Within PBEsol, AlCoRuZr (space group F-43m) (cell parameters taken from ZrRuCoGa) is found to have a total magnetic moment per atom of 0.00 μB/atom.
Within r²SCAN, Au<sub>2</sub>V (space group Cmcm) (ε<sub>biax</sub> = +3.6% in the (010) plane) is found to have a total magnetic moment per atom of 0.00 μB/atom.
Within LDA, IrCeGe<sub>3</sub> (space group I4mm) is found to have a total magnetic moment per atom of 0.08 μB/atom.
Within PBEsol, SnNi<sub>5</sub> (space group C2/m) (magnetic ordering: ferromagnetic) is found to have a total magnetic moment per atom of 0.02 μB/atom.
VO<sub>2</sub> (space group C2/m) was studied in HSE06, where its total magnetic moment per atom equals 0.33 μB/atom.
Within PBEsol, Ti3Fe4 (space group I4/mmm) (remark: doubtful) is found to have a total magnetic moment per atom of 0.91 μB/atom.
Within PBEsol, Pt<sub>6</sub>MoCr (space group P-6m2) (remark: doubtful: two programs disagree under PBEsol) is found to have a total magnetic moment per atom of 0.33 μB/atom.
Within PBEsol, PbCo<sub>2</sub>Mn<sub>4</sub>Si (space group P-4m2) (remark: doubtful) is found to have a total magnetic moment per atom of 0.37 μB/atom.